trigonal Al5GaSbAs5 (space group P3m1) ((0001) plane strained biaxially by -1.5%) was studied in SevenNet-0 (machine-learned potential) (remark: without LO-TO splitting), where its highest Γ-point phonon frequency equals 338 1/cm.

monoclinic Nb2TaTe6H3 (space group Cm) was studied in r2SCAN+D3(BJ) (remark: without LO-TO splitting), where its highest Γ-point phonon frequency equals 991 1/cm.

Within GGA-PBEsol, triclinic ordered MgAs0.5P3.5 (space group P1) (remark: without LO-TO splitting) is found to have a highest Γ-point phonon frequency of 471 1/cm.

Within r²SCAN, hexagonal delafossite CuScO2 (ε_[1-100] = -3%, uniaxial) (remark: without LO-TO splitting) is found to have a highest Γ-point phonon frequency of 748 1/cm.

La3AlO (space group Pm-3m) was studied in r²SCAN (remark: without LO-TO splitting), where its highest Γ-point phonon frequency equals 351 1/cm.

Within r²SCAN, Pb4CdSe2Te3 (space group R3m) (remark: without LO-TO splitting) is found to have a highest Γ-point phonon frequency of 140 1/cm.

Within r²SCAN, In2Ga2AsP2Sb (space group P2) (at 2 GPa) (remark: without LO-TO splitting) is found to have a highest Γ-point phonon frequency of 326 1/cm.

hexagonal Ni3La2Ge (space group P-6m2) ((0001) plane strained biaxially by +0.5%) was studied in HSE06 (remark: without LO-TO splitting), where its highest Γ-point phonon frequency equals 224 1/cm.